Simulation summary

Task: estimate the r²SCAN result for the recoil ejection of AlCl from the surface of initially bare α-Al2O3(0001), then modified (O replaced by 2 Cl: 2.9 per nm²) (kick along the outward normal to the group fragment of 1 Al and 1 Cl as a whole with ligands that it shared with its neighbours, which has 3 Al-O and 1 Cl-Al bonds to the surface and whose Al lies 2.31 Å below the highest atom, 1.37 nm² cell at 0 K).
Answer: mean length of its Al-O bonds to the surface (before the kick) 1.77 Å, length of its Cl-Al bond to the surface (before the kick) 2.54 Å, Al-Cl bond length within the group (before the kick) 2.19 Å, total Bader charge of the group (before the kick) 1.66 e, Bader charge of the kicked Al (before the kick) 2.46 e and mean Bader charge of the Al bonded to it (before the kick) 2.44 e